Crystal  Symmetry  Theory  Result
Fr₂EuH₄  I4/mmm, no. 139  r²SCAN+rVV10 shifted to the HSE06 gap  n_o(589 nm) 1.77; index of refraction for c-polarized light (589 nm) 2.07
Rb₃VF₆  C2/m, no. 12  r²SCAN+U  net magnetic moment μ 0.20 Bohr magnetons per atom
Ag₆TiCl₁₂  R3̄, no. 148  r²SCAN+rVV10  cell volume per atom 22.9 Å^3/atom
Ca₃Mg₇Ag₂  R3̄m, no. 166  r²SCAN  ρλ product along the least favorable axis 17.0 ×10⁻¹⁶ Ω m²
Y₂Pd₃Al  P6₃/mmc, no. 194  r²SCAN  ρλ product along the least favorable axis 23.2 ×10⁻¹⁶ Ω m²
KCuRuF₆  C2, no. 5  r²SCAN  K 3p electron count per atom (filled states) 6.0; band center ε_3p − E_VBM of occupied K states -12.50 eV; Cu 3d electron count per atom (filled states) 9.3; band center ε_3d − E_VBM of occupied Cu states -2.29 eV; Ru 4d electron count per atom (filled states) 5.9; band center ε_4d − E_VBM of occupied Ru states -2.58 eV
BaBiO(AsO₄)  P1̄, no. 2  r²SCAN  modulus of rigidity (G) 23.5 GPa; modulus of elasticity 58.1 GPa; Poisson's ratio (μ) 0.24; density ρ 6.02 g/cm3; bulk modulus of elasticity 34.0 GPa; universal elastic anisotropy (A_U) 2.5
VTc2O8  C2/m  r²SCAN+rVV10  energy above the ground-state hull 76 meV per atom; cohesive energy of the solid 5.50 eV/atom; density ρ 3.90 g/cm3
ordered Ni₃Ga₀.₂Al₀.₈  P4/mmm, no. 123  r²SCAN  formation energy -0.40 eV/atom
K2MnNb6Cl18  R-3  r²SCAN+U  stiffness matrix element C11 48.9 GPa; stiffness matrix element C12 16.3 GPa; stiffness matrix element C13 17.6 GPa; stiffness matrix element C33 62.5 GPa; stiffness matrix element C44 18.4 GPa; stiffness matrix element C14 -2.6 GPa
Ni₄SnAs₃  Imm2, no. 44  r²SCAN  spectral width of the indefinite-permittivity range 0.00 eV; mean imaginary part of the interband dielectric function from 800 to 2500 nm 40
EuFe₄Al₈  I4/mmm, no. 139  r²SCAN  real part ε_1 of the complex permittivity for 633 nm light 0.71; ε″(633 nm) 16